Task: estimate the DFT (r2SCAN) result for Y4ScSi3 [I4/mcm] (remark: the magnetic order is undecided).
Answer: net spin moment 0.24 Bohr magnetons per atom

Q: What does r2SCAN+D4 give for diaspore (AlO(OH)) [Pnma]?
A: The net spin moment is 0.00 Bohr magnetons per atom.

Q: What does r2SCAN+rVV10 give for In8AlAs9 [Cmc21]?
A: The net spin moment is 0.00 Bohr magnetons per atom.

Q: What does r2SCAN+rVV10 give for W3Te4Se2 [C2/c]?
A: The net spin moment is 0.00 Bohr magnetons per atom.

Task: estimate the r2SCAN+rVV10 result for Li2TbYTe4 [P2/m] (remark: 4f moments left out).
Answer: net spin moment 0.00 Bohr magnetons per atom

Q: What does r2SCAN+rVV10 give for CsPrTeBr2 [Pnma] (remark: 4f moments left out)?
A: The net spin moment is 0.00 Bohr magnetons per atom.

Q: What does DFT (r2SCAN) give for iron (Fe) [Cm]?
A: The net spin moment is 2.69 Bohr magnetons per atom.
When Fe (α, bcc, Im-3m) is measured, the saturation moment per atom is 2.216 μB.

Q: What does DFT (r2SCAN) give for BiTa29N50 [Amm2]?
A: The net spin moment is 0.00 Bohr magnetons per atom.

Task: estimate the DFT (r2SCAN) result for Ti12Ta8PdPt2Au9C16 [P-3m1].
Answer: net spin moment 0.00 Bohr magnetons per atom

Q: What does r2SCAN+rVV10 give for NbPdTe4 [P4/mcc]?
A: The net spin moment is 0.00 Bohr magnetons per atom.

Q: What does DFT (r2SCAN) give for Al5GeSe4 [P31m]?
A: The net spin moment is 0.00 Bohr magnetons per atom.

Task: estimate the DFT (r2SCAN) result for RhAu2Al2 [I4/mmm].
Answer: net spin moment 0.00 Bohr magnetons per atom

Task: estimate the hybrid DFT (HSE06) result for silver bismuthate (AgBiO3) [R-3].
Answer: net spin moment 0.00 Bohr magnetons per atom

Task: estimate the hybrid DFT (HSE06) result for TlGaTe2 [C2/c].
Answer: net spin moment 0.00 Bohr magnetons per atom

Q: What does DFT (r2SCAN) give for Nd2Ni2Al [Immm] (remark: 4f moments left out)?
A: The net spin moment is 0.00 Bohr magnetons per atom.

Task: estimate the DFT (r2SCAN) result for Ni5BeGe3 [P63/mcm].
Answer: net spin moment 0.00 Bohr magnetons per atom

Task: estimate the r2SCAN+rVV10 result for In7BAs8S32 [P-4].
Answer: net spin moment 0.00 Bohr magnetons per atom

Task: estimate the DFT (r2SCAN) result for Bi2Ti5O4 [I4/mmm].
Answer: net spin moment 0.00 Bohr magnetons per atom

Q: What does r2SCANh give for Na4CuCl5 [C2/m]?
A: The net spin moment is 0.00 Bohr magnetons per atom.

Task: estimate the r2SCAN+rVV10 result for Mg2ZnS3 [Cc].
Answer: net spin moment 0.00 Bohr magnetons per atom

Q: What does DFT (r2SCAN) give for TaIrGe [Pnma]?
A: The net spin moment is 0.00 Bohr magnetons per atom.

Q: What does DFT (r2SCAN) give for Mo2Zn3Ge [P4132]?
A: The net spin moment is 0.00 Bohr magnetons per atom.

Q: What does DFT (r2SCAN) give for dititanium carbide (Ti2C) [I41/amd]?
A: The net spin moment is 0.00 Bohr magnetons per atom.

Q: What does DFT (r2SCAN) give for AcInO3 [Imma]?
A: The net spin moment is 0.00 Bohr magnetons per atom.